At the HSE06 level, a neutral Ti-on-Sb antisite in Ti4SiC2Sb (P-6m2) (32-atom cell) shows a density of states N(E) averaged over approximately EF ± 0.4 eV of 0.390 states/eV per atom.

At the HISS level, a neutral vacant Pt site (Va_Pt) (4-fold site) in tetragonal Pt3RuCa2Si4 (#115) (40-atom simulation cell) shows a density of states N(E) averaged over approximately EF ± 0.4 eV of 0.325 states/eV per atom.